First-principles data

We ran LDA on Ba₄SrCaO₆ (barium strontium calcium oxide) (space group C2/m) and found that its formation energy is -3.08 eV/atom.
When a slab cut parallel to the (110) plane of intermetallic ZrTaRu (ca. 11 Å thick, outermost ruthenium exchanged for cobalt) is calculated with r2SCAN, the theoretical band gap is 0.00 eV.
We ran PBEsol on C(N)⁰ (site 1 of 2) in Hf₅ZrC₄N₂ (space group P3m1) (48-atom simulation cell, with respect to the elemental phases) and found that its formation energy is 1.86 eV.
We ran PBEsol on Al(Zn) in intermetallic SrMgZn (space group P-6m2) (1 of 12 replaced) and found that its substitution energy is 0.06 eV.